Simulation summary

According to DFT (LDA), wolframite InTaO4 (P2/c) has a calculated maximum gap around the Fermi energy of 3.548 eV and a calculated energy gap between occupied and unoccupied states of 3.548 eV.

At the DFT-r2SCAN level, Cu$_2$Ru$_3$TaTi$_4$(11$\bar{2}$0) (No. 160) (6.5 Å film) shows a mean distance to the closest neighbouring atom of 2.573 Å, a slab thickness between the outermost nuclei of 4.452 Å and a shortest interatomic distance d$_{min}$ of 2.467 Å.

According to TM, AlCo$_2$Mn (No. 225) has a density of electronic states g(E) within roughly 0.4 eV on either side of the Fermi level of 0.658 states/eV per atom, a DOS spin polarization near E$_F$ of 63.58 % and a maximum spin magnetic moment on a single atom of 2.635 Bohr magnetons.

At the MACE-MPA-0 (machine-learned potential) level, ordered In$_{0.4}$Al$_{0.6}$P$_{0.2}$As$_{0.8}$ (No. 8) shows a mean atomic volume of 25.0 Å³ per atom.

At the BLYP level, the (110) surface of TiW2Mn (F-43m) (4.3 Å film) (remark: doubtful: it includes the strain energy of another functional's geometry) shows a γ$_{surf}$ of 2.19 J/m².

At the DFT-HSE06 level, GaZnIr(10$\bar{1}$0) (No. 189) (20.5 Å film) shows a calculated E$_g$ of 0.00 eV.

According to HSE06+D3, InClBr$_2$ (No. 1) has a calculated lowest direct band-gap energy E$_{dir}$ of 4.156 eV.

According to DFT (LDA), a neutral H interstitial in Cr3As (Pm-3n) (32-atom cell) has a density of electronic states g(E) within roughly 0.4 eV on either side of the Fermi level of 0.901 states/eV per atom.

At the r²SCAN+D3(BJ)-ATM level, the (11-20) surface of NaLi4NBr2 (R-3m) (3.8 Å film) shows an ionization energy of 3.17 eV.

At the DFT-r2SCAN level, CaKBrI$_2$(010) (No. 11) (9.2 Å film) shows a γ$_{surf}$ of 0.21 J/m².

According to rVV10, an ultrathin sheet of AlNaP$_2$Se$_6$ (No. 5) (1 layer) has an E$_{form}$ of -0.39 eV atom⁻¹.

At the DFT (LDA) level, P incorporated on the O sublattice (P$_{\mathrm{O}}$) (site 3 of 4) in LiHZnCO$_4$ (No. 31) (1 in 16) shows a net spin magnetisation per cell of 1 Bohr magnetons and a maximum spin magnetic moment on a single atom of 0.684 Bohr magnetons.

At the PET-OMat-S (machine-learned potential) level, GaNiMnNb (No. 216) shows a mean atomic volume of 13.5 Å³ per atom.

At the PET-OMAD-S (machine-learned potential) level, PdMoTiHf (No. 99) shows a lowest zone-center optical phonon frequency (negative if imaginary) of 107.3 1/cm.

At the MACE-MPA-0 (machine-learned potential) level, pyrite IrO$_2$ shows an E$_{form}$ of -0.85 eV atom⁻¹. Experimentally, IrO2 (P42/mnm) has a formation enthalpy of -0.8385 eV/atom (298.15 K).

According to WC, AlPd$_2$Y$_3$(110) (No. 123) (9.8 Å film) has a density of electronic states g(E) within roughly 0.2 eV on either side of the Fermi level of 0.620 states/eV per atom.

According to DFT-HSE06, orthorhombic perovskite ZnGeO$_3$(001) (10.0 Å film) has a γ$_{surf}$ of 1.24 J/m².

According to r²SCAN+D3(BJ)-ATM, La2Pt2Au (P4/mbm) has a calculated E$_g$ of 0.00 eV.

At the DFT-r2SCAN level, Ag$_3$TeSe$_2$SF (No. 8) shows an onset of the high-absorption region (α ≥ 10/μm) of 1.677 eV, a reflectivity R(λ = 589 nm) of 28.54 %, a real part of the complex refractive index at 589 nm of 2.840, an imaginary part of the refractive index at 589 nm of 1.073, a real part of the complex refractive index at 193 nm of 2.085 and an imaginary part of the refractive index at 193 nm of 0.939.

At the LAK level, vanadium incorporated on the Nb sublattice in NbTaC (No. 156) (25% V) shows a density of electronic states g(E) within roughly 0.4 eV on either side of the Fermi level of 0.315 states/eV per atom.

According to N12-SX, ordered Mg$_{0.5}$Zn$_{0.5}$S$_{0.5}$Se$_{0.5}$ (No. 186) has a calculated lowest direct band-gap energy E$_{dir}$ of 3.186 eV.

According to PBEsol+DMFT, Co incorporated on the Ir sublattice (Co$_{\mathrm{Ir}}$) in Ga$_2$IrCr (No. 225) (1 in 8) has a maximum dynamically screened moment of a d shell in the paramagnetic state of 3.268 Bohr magnetons and a largest instantaneous d-shell moment m$_{inst}$ of 3.538 Bohr magnetons.

At the DFT (LDA) level, a neutral Te vacancy (V$_{\mathrm{Te}}$) (site 2 of 2) in Ga$_2$MgSe$_2$Te$_2$ (No. 1) (35-atom cell, from the pure elements) shows a defect formation energy of 2.15 eV.

At the DFT (LDA) level, a neutral As vacancy (V$_{\mathrm{As}}$) (site 1 of 4) in ordered GaP$_{0.5}$As$_{0.5}$ (No. 1) (32-atom cell, from the pure elements) (remark: doubtful: it includes the strain energy of another functional's geometry) shows a defect formation energy of 3.44 eV.